Simulation summary

When Al$_{3}$O$_{4}$ [Imma] is calculated with RPBE, the N(E) within ~0.4 eV of E$_{F}$ is 0.175 states/eV per atom. We ran GGA-PBE on ordered Sc$_{0.75}$In$_{0.25}$N [Pm$\bar{3}$m] (-2.4% equibiaxial strain in (001)) and found that its volume is 11.6 Å^3/atom.